Simulation summary

Calculations on Al₃Ru₂ in I4/mmm (shear strain of +1.12% between the [100] and [001] directions) with LDA yield a density of states N(E) averaged over approximately E_F ± 0.2 eV of 0.284 states/eV per atom.

With SCAN, we obtain for AuBaMg₂ in R3m a density of states N(E) averaged over approximately E_F ± 0.2 eV of 0.606 states/eV per atom and a mean Fermi velocity ⟨v_F⟩ of 5.173 10⁵ m/s.